First-principles data

Ca2NiAu3Ga4 in P-4m2, +2.4% biaxial strain in the (100) plane / HSE06 / volume 19.9 Å³ per atom
AsIrLaPRu in C222_1 / r²SCAN / density of states within about 0.4 eV of the Fermi level 0.464 states/eV per atom
Ge4NbTi2Zr3 in Amm2, +0.8% biaxial strain in the (100) plane / r²SCAN / reflectance at 589 nm 49.47 % / refractive index at 589 nm 3.439 / extinction coefficient at 589 nm 2.741 / refractive index at 193 nm 2.127 / extinction coefficient at 193 nm 2.600
KP3O8 in C2/m / MACE-MPA-0 (machine-learned potential) / volume 13.0 Å³ per atom
CaPb2Se4Sr in P2/m / PET-MAD-S 1.6 (machine-learned potential) / bulk modulus 48 GPa
Pd2Si2TiW in P2_1/m / PBEsol / density of states within about 0.4 eV of the Fermi level 0.582 states/eV per atom
AuNi9Pb2 in P4/mmm / PBEsol / net magnetic moment 0.15 μB per atom
Ba2SrTi3O9 in Cm, +3% shear strain between [001] and [100] / rigid-ion Morse (force field) (remark: doubtful) / energy relative to the unstrained cell 4.511 meV/atom / shear stress 3.834 GPa